DFT results

When BSi2P (space group I-42d) is calculated with r²SCAN50, the theoretical band gap is 2.9 eV.
When Ba2Bi2O5 (space group #123) is calculated with optB88-vdW, the theoretical band gap is 0.0 eV.
When Cu2InGaS4 (space group I-4) is calculated with r²SCAN0, the theoretical band gap is 3.6 eV.
We ran r²SCAN-L on Cu2HgGeS2Te2 (space group #42) (+1.6% biaxial strain in the (010) plane) and found that its theoretical band gap is 0.0 eV.
We ran MN15 on Mg2CdP2 (space group #156) and found that its theoretical band gap is 3.1 eV.
When Ni4SeTe3 (space group #160) is calculated with hybrid DFT (HSE06), the theoretical band gap is 0.0 eV.
When ErCu4Zn (space group #216) is calculated with DFT (r2SCAN), the theoretical band gap is 0.0 eV.
We ran GW (G0W0@r²SCAN) on NaYSSe (space group #160) and found that its theoretical band gap is 3.5 eV.